DFT results

formula; system; theory; remark; result
amorphous form of Ga2O3; Ga atom (bonded to 5 O at 1.88 to 2.01 Å), defect-free, quenched sample 6; r2SCAN with semicore states; "such values missed their lab check; a learned potential made the glass"; gallium-71 quadrupolar coupling C_Q 4.6 MHz
amorphous In-Ga-Zn oxide (In:Ga:Zn = 3:2:1); "Ga atom (bonded to 4 O; to 5 O without the defect; 2.90 Å from the defect) at interstitial H (charge +1; as a hydroxyl; nearest metals Ga at 2.5 Å, In at 2.6 Å, In at 2.7 Å, In at 2.8 Å and In at 2.8 Å)"; DFT (r2SCAN); "such values missed their lab check; a learned potential made the glass"; "gallium-71 quadrupolar coupling C_Q -26.8 MHz; EFG tensor asymmetry 0.50"